DFT results

- HfS3 [Cmcm]: r2SCAN+rVV10 effective mass of electrons 0.65 m_0
- Sr2GdPaO6 [Fm-3m]: r2SCAN meta-GGA effective mass of electrons 0.66 m_0
- C5H2Cl2N4 [P212121]: r2SCAN+rVV10 effective mass of electrons 3.50 m_0
- RbLi2PbF5 [P4/mmm]: r2SCAN meta-GGA effective mass of electrons 1.50 m_0
- KCaBiBr6 [P-31c]: r2SCAN+rVV10 effective mass of electrons 6.50 m_0
- TlPbGaS3 [Cmcm]: r2SCAN+rVV10 effective mass of electrons 0.41 m_0
- Na2Si3P3 [C2/m]: r2SCAN meta-GGA effective mass of electrons 0.98 m_0
- BaSi7N10 [Pc]: r2SCAN meta-GGA effective mass of electrons 0.77 m_0
- C12H14O2 [P-1]: r2SCAN+rVV10 effective mass of electrons 3.90 m_0
- K2AgPaSe4 [P2/m]: r2SCAN+rVV10 effective mass of electrons 10.00 m_0
- CH3KO4S [P21/c]: r2SCAN+rVV10 effective mass of electrons 0.92 m_0
- Cs4KReO6 [C2/m]: r2SCAN meta-GGA effective mass of electrons 1.00 m_0
- Cs2U3O8(TeO3)2 [P-1]: r2SCAN meta-GGA effective mass of electrons 41.00 m_0
- LiCu(SO4)(OH) [P21/m]: r2SCAN meta-GGA effective mass of electrons 18.00 m_0
- LiCdSb [F-43m]: r2SCAN+rVV10 effective mass of electrons 0.08 m_0
- RbCuMoBr6 [C2]: r2SCAN+U+rVV10 effective mass of electrons 13.00 m_0